CsAuICl [Cm]
functional: PBEsol
Cs-site bond length averaged over the 6 nearest neighbours: 3.655 Å

Cs5H4F [C2/m]
functional: HSE06
Cs-site bond length averaged over the 6 nearest neighbours: 3.161 Å